We ran optB88-vdW//rev-vdW-DF2 on the reaction Ru(cymene)(chd)* + O* → Ru(cymene)* + cyclo[CH(O)CH2CH2CHCHCH]* on Ru(10-15) (chd: 1,3-cyclohexadiene, cymene: p-cymene) (remark: the same calculation in rev-vdW-DF2 missed its lab check; the barrier may be far too high, as the path may not begin at the reactant's lowest pose) and found that its barrier height from the separately adsorbed reactants is 2.80 eV. We ran optB88-vdW//rev-vdW-DF2 on the surface reaction MoO2F2(ads) + B(ads) → MoO2F(ads) + BF(ads) on Mo(110) (remark: the same calculation in rev-vdW-DF2 missed its lab check; the barrier may be too low, as DFT didn't follow the whole path; a lower minimum lies just before the saddle) and found that its barrier height from the separately adsorbed reactants is 0.44 eV. When the reaction Rh(EtCp)(cod)* + O* → Rh(cyclo[CH2CH2CHCHCH2CHCHCH])(EtCp)* + OH* on Rh(111) (cod: 1,5-cyclooctadiene) is calculated with RPBE//rev-vdW-DF2, the barrier height from the separately adsorbed reactants is 1.79 eV.